Relaxed structures from a DFT study of Ni(tmeda)Cl adsorbed on Al-terminated Ni2Al3(10-11)

They can include metastable forms and reference structures, such as a clean host or a free molecule. Learned potentials proposed many of the starting structures, and made any amorphous part.

A slab (Al96C6ClH16N2Ni49), relaxed in rev-vdW-DF2 with the first 80 atoms held:
170
Lattice="14.4624 0 0 -5.5086 13.3723 0 0 0 27.5" pbc="T T F"
Al 3.022 0.398 6
Al 11.372 2.069 6
Al 5.26 3.741 6
Al -0.852 5.412 6
Al 7.498 7.084 6
Al 1.386 8.755 6
Al 9.737 10.427 6
Al 3.625 12.099 6
Al 5.679 1.039 6.108
Al 8.526 1.554 6.054
Al -0.432 2.711 6.108
Al 2.414 3.226 6.054
Al 7.918 4.382 6.108
Al 10.764 4.897 6.054
Al 1.806 6.054 6.108
Al 4.652 6.569 6.054
Al 10.156 7.725 6.108
Al -1.46 8.24 6.054
Al 4.044 9.397 6.108
Al 6.891 9.912 6.054
Al -2.068 11.068 6.108
Al 0.779 11.583 6.054
Al 6.283 12.74 6.108
Al -5.333 13.255 6.054
Ni 1.365 1.507 7.418
Ni 9.716 3.178 7.418
Ni 3.604 4.85 7.418
Ni -2.508 6.521 7.418
Ni 5.842 8.193 7.418
Ni -0.27 9.864 7.418
Ni 8.081 11.536 7.418
Ni 1.969 13.207 7.418
Ni 10.133 0.478 7.528
Ni 4.022 2.149 7.528
Ni 12.372 3.821 7.528
Ni 6.26 5.492 7.528
Ni 0.148 7.164 7.528
Ni 8.498 8.835 7.528
Ni 2.386 10.507 7.528
Ni -3.725 12.178 7.528
Al 5.819 0.945 8.839
Al -0.292 2.617 8.839
Al 8.058 4.288 8.839
Al 1.946 5.96 8.839
Al 10.296 7.631 8.839
Al 4.184 9.303 8.839
Al -1.928 10.974 8.839
Al 6.423 12.646 8.839
Al 2.973 0.43 8.892
Al 8.477 1.587 8.946
Al 11.324 2.102 8.892
Al 2.365 3.258 8.946
Al 5.212 3.773 8.892
Al 10.716 4.929 8.946
Al -0.9 5.445 8.892
Al 4.604 6.601 8.946
Al 7.45 7.116 8.892
Al -1.508 8.273 8.946
Al 1.338 8.788 8.892
Al 6.843 9.944 8.946
Al 9.689 10.459 8.892
Al 0.73 11.616 8.946
Al 3.577 12.131 8.892
Al -5.381 13.287 8.946
Ni 10.275 0.383 10.257
Ni 4.163 2.054 10.257
Ni 12.514 3.726 10.257
Ni 6.402 5.397 10.257
Ni 0.29 7.069 10.257
Ni 8.64 8.74 10.257
Ni 2.529 10.412 10.257
Ni -3.583 12.083 10.257
Ni 12.932 1.025 10.366
Ni 6.82 2.696 10.366
Ni 0.708 4.368 10.366
Ni 9.058 6.04 10.366
Ni 2.946 7.711 10.366
Ni -3.166 9.383 10.366
Ni 5.185 11.054 10.366
Ni -0.927 12.726 10.366
Al 8.609 1.496 11.647
Al 2.498 3.17 11.645
Al 10.847 4.844 11.643
Al 4.738 6.518 11.643
Al 0.852 11.535 11.64
Al -5.261 13.193 11.646
Al 5.788 0.964 11.723
Al -0.312 2.631 11.713
Al 8.031 4.302 11.713
Al 1.901 5.989 11.739
Al 10.269 7.654 11.729
Al -1.361 8.176 11.702
Al 1.294 8.832 11.748
Al 4.165 9.317 11.699
Al 6.991 9.849 11.695
Al -1.939 10.981 11.705
Al 6.396 12.665 11.716
Al 2.931 0.449 11.784
Al 11.29 2.125 11.78
Al 5.181 3.797 11.775
Al -0.948 5.466 11.76
Al 7.407 7.137 11.783
Al 9.664 10.488 11.805
Al 3.537 12.153 11.778
Ni 13.109 0.921 13.199
Ni 7 2.582 13.196
Ni 0.894 4.253 13.188
Ni 9.234 5.913 13.168
Ni 3.111 7.587 13.167
Ni -3 9.266 13.195
Ni 5.344 10.941 13.2
Ni -0.751 12.608 13.211
Ni 1.271 1.562 13.294
Ni 9.638 3.237 13.274
Ni 3.547 4.903 13.271
Ni -2.557 6.618 13.34
Ni 5.74 8.277 13.266
Ni -0.391 9.897 13.314
Ni 7.968 11.584 13.27
Ni 1.883 13.259 13.273
Al 8.774 1.39 14.437
Al 2.684 3.055 14.429
Al 11.074 4.715 14.407
Al -0.754 5.508 14.434
Al 4.928 6.427 14.429
Al 1.321 8.625 14.406
Al 3.908 9.443 14.447
Al -2.227 11.146 14.424
Al 1.087 11.348 14.383
Al -5.066 13.03 14.415
Al 3.039 0.402 14.5
Al 5.618 1.088 14.481
Al 11.381 2.05 14.494
Al -0.527 2.805 14.462
Al 5.299 3.746 14.49
Al 7.859 4.458 14.469
Al 1.843 6.037 14.545
Al 7.531 7.151 14.484
Al 10.11 7.725 14.475
Al 9.651 10.333 14.523
Al 3.653 12.108 14.496
Al 6.241 12.784 14.48
Al 6.979 9.833 14.646
Al -1.365 8.202 14.737
Ni 8.64 8.69 16.016
H 10.902 6.805 16.858
H -3.24 9.446 16.934
H -0.971 10.485 16.945
N -1.406 8.403 17
H 0.463 9.419 16.95
Cl 6.773 9.911 16.953
H 8.742 5.926 17.26
H 0.215 7.079 17.279
H -1.377 6.299 17.356
C -0.546 9.56 17.362
C -0.815 7.199 17.638
C -2.754 8.694 17.581
C 10.799 7.479 17.726
N 9.37 7.871 17.821
C 8.576 6.647 18.073
H 7.51 6.905 18.099
H -0.485 9.649 18.462
H 11.071 6.899 18.633
H -2.595 9.151 18.575
H -0.817 7.312 18.738
H 9.637 9.769 18.747
H 8.869 6.186 19.038
C 9.173 8.798 18.959
H 8.1 8.962 19.102
H 9.606 8.371 19.885

A slab (Al96C6ClH16N2Ni49), relaxed in rev-vdW-DF2 with the first 80 atoms held:
170
Lattice="14.4624 0 0 -5.5086 13.3723 0 0 0 27.5" pbc="T T F"
Al 3.022 0.398 6
Al 11.372 2.069 6
Al 5.26 3.741 6
Al -0.852 5.412 6
Al 7.498 7.084 6
Al 1.386 8.755 6
Al 9.737 10.427 6
Al 3.625 12.099 6
Al 5.679 1.039 6.108
Al 8.526 1.554 6.054
Al -0.432 2.711 6.108
Al 2.414 3.226 6.054
Al 7.918 4.382 6.108
Al 10.764 4.897 6.054
Al 1.806 6.054 6.108
Al 4.652 6.569 6.054
Al 10.156 7.725 6.108
Al -1.46 8.24 6.054
Al 4.044 9.397 6.108
Al 6.891 9.912 6.054
Al -2.068 11.068 6.108
Al 0.779 11.583 6.054
Al 6.283 12.74 6.108
Al -5.333 13.255 6.054
Ni 1.365 1.507 7.418
Ni 9.716 3.178 7.418
Ni 3.604 4.85 7.418
Ni -2.508 6.521 7.418
Ni 5.842 8.193 7.418
Ni -0.27 9.864 7.418
Ni 8.081 11.536 7.418
Ni 1.969 13.207 7.418
Ni 10.133 0.478 7.528
Ni 4.022 2.149 7.528
Ni 12.372 3.821 7.528
Ni 6.26 5.492 7.528
Ni 0.148 7.164 7.528
Ni 8.498 8.835 7.528
Ni 2.386 10.507 7.528
Ni -3.725 12.178 7.528
Al 5.819 0.945 8.839
Al -0.292 2.617 8.839
Al 8.058 4.288 8.839
Al 1.946 5.96 8.839
Al 10.296 7.631 8.839
Al 4.184 9.303 8.839
Al -1.928 10.974 8.839
Al 6.423 12.646 8.839
Al 2.973 0.43 8.892
Al 8.477 1.587 8.946
Al 11.324 2.102 8.892
Al 2.365 3.258 8.946
Al 5.212 3.773 8.892
Al 10.716 4.929 8.946
Al -0.9 5.445 8.892
Al 4.604 6.601 8.946
Al 7.45 7.116 8.892
Al -1.508 8.273 8.946
Al 1.338 8.788 8.892
Al 6.843 9.944 8.946
Al 9.689 10.459 8.892
Al 0.73 11.616 8.946
Al 3.577 12.131 8.892
Al -5.381 13.287 8.946
Ni 10.275 0.383 10.257
Ni 4.163 2.054 10.257
Ni 12.514 3.726 10.257
Ni 6.402 5.397 10.257
Ni 0.29 7.069 10.257
Ni 8.64 8.74 10.257
Ni 2.529 10.412 10.257
Ni -3.583 12.083 10.257
Ni 12.932 1.025 10.366
Ni 6.82 2.696 10.366
Ni 0.708 4.368 10.366
Ni 9.058 6.04 10.366
Ni 2.946 7.711 10.366
Ni -3.166 9.383 10.366
Ni 5.185 11.054 10.366
Ni -0.927 12.726 10.366
Al 8.606 1.49 11.642
Al 10.838 4.842 11.642
Al 4.717 6.509 11.631
Al 6.972 9.853 11.648
Al 0.866 11.542 11.629
Al -5.254 13.206 11.639
Al -0.32 2.65 11.725
Al 2.502 3.179 11.662
Al 8.035 4.301 11.718
Al 10.261 7.651 11.722
Al -1.375 8.182 11.659
Al 1.299 8.831 11.741
Al 4.163 9.306 11.71
Al -1.955 10.998 11.716
Al 6.393 12.667 11.72
Al 2.932 0.45 11.778
Al 5.77 0.977 11.754
Al 11.285 2.127 11.776
Al 5.189 3.801 11.802
Al -0.953 5.467 11.754
Al 1.889 5.999 11.767
Al 7.408 7.134 11.781
Al 9.65 10.489 11.773
Al 3.547 12.146 11.777
Ni 13.102 0.914 13.188
Ni 1.268 1.562 13.235
Ni 7.001 2.556 13.201
Ni 9.241 5.916 13.22
Ni -3 9.281 13.19
Ni -0.36 9.91 13.246
Ni 5.36 10.938 13.19
Ni -0.725 12.593 13.2
Ni 9.639 3.241 13.277
Ni 0.91 4.273 13.278
Ni 3.518 4.9 13.253
Ni -2.591 6.585 13.261
Ni 3.13 7.558 13.251
Ni 5.759 8.25 13.282
Ni 8.001 11.597 13.276
Ni 1.903 13.248 13.252
Al 8.783 1.389 14.424
Al 11.074 4.709 14.417
Al -0.789 5.483 14.433
Al 5.002 6.306 14.363
Al 1.334 8.652 14.4
Al 3.927 9.468 14.432
Al 7.149 9.746 14.434
Al 1.089 11.351 14.394
Al -5.052 13.099 14.421
Al 3.082 0.425 14.478
Al 11.386 2.049 14.491
Al -0.507 2.766 14.485
Al 2.639 3.05 14.456
Al 5.234 3.615 14.521
Al 7.805 4.42 14.465
Al 7.538 7.091 14.498
Al 10.106 7.775 14.489
Al -1.274 8.118 14.485
Al 9.762 10.434 14.486
Al -2.114 11.129 14.484
Al 3.662 12.11 14.498
Al 6.237 12.776 14.489
Al 5.752 0.965 14.622
Al 1.9 6.011 14.712
Ni 4.087 2.049 15.995
H 1.473 3.428 16.833
Cl 5.923 0.758 16.927
H 3.796 4.719 16.888
H 3.919 7.206 16.886
H 2.4 8.143 16.929
N 2.147 6.032 16.984
H 1.474 1.107 17.229
H 0.322 7.046 17.285
C 2.912 7.256 17.327
H 0.19 5.277 17.372
C 2.927 4.887 17.549
C 0.82 6.135 17.641
C 2.143 3.589 17.697
N 3.044 2.412 17.791
C 2.209 1.216 18.04
H 2.848 0.324 18.058
H 3.002 7.347 18.425
H 3.305 5.2 18.539
H 1.506 3.624 18.605
H 4.703 3.371 18.72
H 0.942 6.182 18.739
C 3.976 2.577 18.93
H 1.675 1.309 19.006
H 4.53 1.643 19.074
H 3.417 2.818 19.856
